## amorphous InGaZnO4 quenched at 270 K/ps, In atom (with a share of the trapped electrons; neighbours O at 2.10, 2.20, 2.36 and 2.37 Å; nearest metal Ga at 2.64 Å; 2.53 Å from the defect) at interstitial H (charge -1; as a hydroxyl; nearest metals Zn at 2.4 Å, Zn at 2.4 Å, In at 2.5 Å, Ga at 2.6 Å and In at 2.6 Å)
LAK on r²SCAN geometries results
remark: such values missed their lab check, which had only other elements; a learned potential made the glass; metals trap two of the electrons, and in HSE06 such forms are almost never as stable as charge +1
quadrupole coupling C_Q of ¹¹⁵In: -393 MHz
field-gradient asymmetry η: 0.35